Computed values

## K2AgBr3 (P-3m1)
DFT-PBEsol results
me*: 0.34 m₀

## monoclinic GeSn2N4 (Pm)
DFT-PBE results
me*: 0.14 m₀

## beta-silicon nitride
PBE+D3 results
me*: 0.50 m₀
lab value: Si3N4 (amorphous): electron mass = 0.5 m_e (film, approximate value)

## orthorhombic Zn4SSe2Te (Amm2)
revPBE+D3(BJ) results
me*: 0.13 m₀

## vacancy-ordered double perovskite cesium platinum iodide, lattice fixed to that of Rb2PtI6
DFT-PBEsol results
remark: doubtful: the gap is so narrow that the bands may be inverted
me*: 0.29 m₀

## trigonal yttrium oxyselenide (Y2O2Se) (P-3m1), ε_[0001] = -2%, uniaxial
LAK results
me*: 0.68 m₀

## MgZnO2 (Pmc21), +0.8% uniaxial strain along [100]
DFT-PBEsol results
me*: 0.27 m₀

## NaAlMo2O8 (P2)
DFT-PBE results
remark: doubtful
me*: 4.17 m₀

## rhombohedral scandium gallium zinc oxide (ScGaZnO4) (R3m)
DFT-PBE results
me*: 0.33 m₀

## cubic cesium hexafluorostannate (Cs2SnF6) (Fm-3m)
DFT-PBEsol results
me*: 0.72 m₀

## YLuAl2O6 (P-3m1), +1.2% uniaxial strain along [0001]
SCAN results
me*: 0.39 m₀

## trigonal Pt2Sn2S7Se (P3m1)
GLLB-SC results
me*: 0.39 m₀